* Cl-covered Si(001)-2×1, band of the Si-Cl stretch of Cl bonded to Si (one mode per cell) at the reacting site before the step SiCl2(g) + Cl* → SiCl3* (at a surface Si atom), 2.4 nm² cell: DFT-PBEsol (remark: not checked against measurements; rough, from few k-points) absolute IR intensity A per cell (E ∥ surface, both directions summed) 16 km/mol
* α-cristobalite SiO2(101) with 4.9 NH2 per nm², band of the Hf-N stretch of N bonded to two C and Hf (mixed with the rock of CH3 bonded to C; rock of CH3 bonded to N; 2 modes per cell) at the reacting site after the step N-H* + Hf(NEtMe)4 → N-Hf(NEtMe)3* + HNEtMe, 1.6 nm² cell: r²SCAN+rVV10 (remark: not checked against measurements; one of several forms of this termination; the product may have lower forms) infrared intensity I⊥ (per cell, field perpendicular to the surface plane) 6.6 km/mol
* OH-covered monoclinic HfO2(-111) (2.3 terminal OH nm⁻², 2.3 bridging OH nm⁻²), band of the bend of OH bonded to two Hf (the 3rd highest in wavenumber of 4 such; one mode per cell) at the reacting site after the step O-H* + WF6 → O-WF5* + HF, 1.3 nm² cell: rev-vdW-DF2 (remark: not checked against measurements; the product may have lower forms; less sure, as it couples to atoms that were held) infrared intensity I⊥ (per cell, field perpendicular to the surface plane) 22 km/mol
* clean β-Si3N4(0001) surface, band of the C-H stretch of CH3 bonded to C (mixed with the C-H stretch of CH2 bonded to C and N; the 2nd highest in wavenumber of 3 such; one mode per cell) at the reacting site after the step Hf(NEtMe)4 → Hf(NEtMe)3* + NEtMe*, 1.5 nm² cell: rev-vdW-DF2 (remark: not checked against measurements; the product may have lower forms) infrared intensity I⊥ (per cell, field perpendicular to the surface plane) 7.3 km/mol
* α-Al2O3(0001) (hydroxylated, bridging OH: 15.3 nm⁻²), band of the Mo-O stretch of O bonded to Mo (one mode per cell) at the reacting site after the step O-H* + MoOCl4 → O-MoOCl3* + HCl, 1.4 nm² cell: rev-vdW-DF2 (remark: not checked against measurements; the product may have lower forms) infrared intensity I⊥ (per cell, field perpendicular to the surface plane) 5.4 km/mol
* hydroxylated bixbyite In2O3(111), with 3.4 bridging OH per nm², band of the rock of CH3 bonded to Si (mixed with the antisymmetric Si-C stretch of CH3 bonded to Si; the 2nd highest in wavenumber of 3 such; 2 modes per cell) at the reacting site after the step O-H* + SiMe3(NMe2) → O-SiMe3* + HNMe2, 1.8 nm² cell: rev-vdW-DF2 (remark: not checked against measurements; the product may have lower forms) infrared intensity I⊥ (per cell, field perpendicular to the surface plane) 2.4 km/mol